Simulation summary

compound	case	theory	remark	site-averaged lanthanum effective coordination number	mean distance from La to its bonded neighbours [Å]	average Bader charge on the lanthanum atoms [e]	min. La–La pair distance [Å]	d<sub>min</sub>(La–V_O) [Å]	avg. bond-vector change (far from dopants) [Å]
T-phase (P42/nmc) ZrO<sub>2</sub> (101) film with 6 layers of metal ions and vacuum on both sides	indexed with a 3.6 × 3.6 × 5.2 Å unit cell, 1×2 lateral cell, unpassivated faces, 2 La at Zr sites plus 1 vacant O site per 91 Å² cell, dopants in the innermost layers	r²SCAN+rVV10	not checked against measurements; the doped film is only metastable	7.75	2.423	2.15	3.65	4.26	0.11